o-HfO₂ (Pca2₁, No. 29) by HSE06@PBE => calculated band gap 6.2 eV; vs lab value: HfO2 (monoclinic, P21/c): band gap 5.8 eV
CdZn4Se5 (R3m), (11-20) surface, 6.2 Å film by PBE => conduction band minimum below the vacuum level 3.9 eV
Bi₂Sb₂Se₃Te₃, iodine dopant on a tellurium site (site 2 of 3) in a sheet, on 1 of 6 sublattice sites by PBEsol => lattice parameter a 4.258 Å, unit-cell edge length b 7.237 Å, out-of-plane distance between the outermost atoms 7.379 Å, mean dopant-site bond length (CN = 6) 3.292 Å, change in the in-plane area per atom 2.350 %
ScGaAlInO₆ (R3, No. 146) by PBEsol (remark: doubtful: it includes the strain energy of another functional's geometry) => formation energy referenced to the R3 phases of ScGaAl₂O₆ and ScGaIn₂O₆ -1.972 meV per atom
Zr3GeO8 (I-42m) by PBE => lattice parameter a 5.047 Å, cell parameter along the c axis 10.59 Å, calculated density 5.842 g/cm3, ⟨dNN⟩ 1.961 Å, mean interatomic distance between zirconium and its 4 nearest neighbouring atoms 2.105 Å; vs lab value: a = 5.005, c = 10.55 Å (neutron diffraction)
D022 TiAl₃, zirconium dopant on a titanium site, on 1 of 9 sublattice sites by r²SCAN => electronic density of states near the Fermi level (within about 0.4 eV) 0.403 states/eV per atom
ThCr2Si2-type BaPd₂As₂(100) surface, t_film = 6.7 Å by PET-OMat-S (machine-learned potential) => γ_surf 0.6 J/m2
YPtIn (P31m), neutral Pt vacancy (next to 6 In and 3 Y), 27-atom cell by PBEsol => electronic density of states near the Fermi level (within about 0.4 eV) 0.562 states/eV per atom